When HgBe12S13 (R3) is calculated with r²SCAN, the theoretical density is 3.05 g/cm^3 and the formation energy with respect to competing phases is 33 meV atom⁻¹.

When the Be–O defect in a layer of Ga17In19N36 of thickness 4 nm is calculated with HSE06 with charge correction, with the valence edge from PBE+U shifted to HSE06, the Et − Ev is 0.1658 eV.

We ran PBEsol on orthorhombic Os2Re2Ru (Ama2, No. 40) and found that its formation energy from the elements is -0.09 eV per atom.

When B2 AlLi is calculated with r2SCAN+rVV10, the theoretical density is 1.85 g/cm^3, the atomisation energy per atom is 2.76 eV per atom and the density of states at the Fermi level is 0.224 per eV per atom. When AlLi (δ, cubic, Fd-3m) is measured, the density is 1.725 g/cm³.

We ran PBE on cubic Ba2Ru (Fm-3m, No. 225) and found that its formation energy from the elements is 0.44 eV per atom.

When cubic AlLiPt2 (Fm-3m, No. 225) is calculated with r2SCAN+rVV10, the theoretical energy gap is 0.00 eV.

We ran r²SCAN on orthorhombic Ca3Pd13Sb2 (Cmmm, No. 65) and found that its theoretical density is 8.67 g/cm^3, its formation energy with respect to competing phases is -3 meV atom⁻¹, its atomisation energy per atom is 4.16 eV per atom and its density of states at the Fermi level is 0.46 per eV per atom.

When monoclinic AlCZr2 (C2/m, No. 12) is calculated with r²SCAN, the formation energy from the elements is -0.72 eV per atom.

We ran r²SCAN on trigonal CuSe (P-3m1, No. 164) and found that its formation energy from the elements is -0.20 eV per atom. As measured, CuSe (P63/mmc) has a formation enthalpy of -39.5 kJ/mol (298 K).

When half-Heusler BiLaPd(110) surface is calculated with r²SCAN, the surface energy is 0.96 J/m2.

We ran HSE06 on monoclinic Br4NbOTl (C2, No. 5) and found that its theoretical energy gap is 1.78 eV.

When rhombohedral MoO6Te (R-3, No. 148) is calculated with r²SCAN, the theoretical energy gap is 1.99 eV.